Simulation summary

## GeSc2SeTe3, sheet, -0.5% biaxial strain in its plane
rev-vdW-DF2 results
remark: doubtful: the gap is so narrow that the bands may be crossed or inverted
calculated Eg^dir: 0.590 eV

## Li2TaNbO6 [R-3]
SevenNet-0 (machine-learned potential) results
polycrystalline shear modulus in the Voigt-Reuss-Hill approximation: 81.19 GPa
polycrystalline Young's modulus (Hill): 200.5 GPa
C11: 227.0 GPa
C12: 47.59 GPa
C13: 89.35 GPa
C33: 235.0 GPa